hybrid DFT (HSE06) gives silicon on the carbon site near the interface of SiO2 with the polar faces of 4H-SiC (model 3) (5.8 Å into the 4H-SiC from interface 2, the C face, (000-1), of 4H-SiC against SiO2, at a site bonded to 4 Si) (remark: one site in one model; this method missed its lab check) a fixed-geometry +1 → 0 level above the valence-band edge of 4H-SiC of 0.70 eV, a Franck-Condon relaxation energy in charge state 0 after the vertical transition from +1 of 0.37 eV, a fixed-geometry 0 → +1 level above the valence-band edge of 4H-SiC of 0.03 eV, a Franck-Condon relaxation energy in charge state +1 after the vertical transition from 0 of 0.29 eV and a 1D configuration coordinate offset ΔQ, charge states +1/0 of 1.0 amu^½ Å.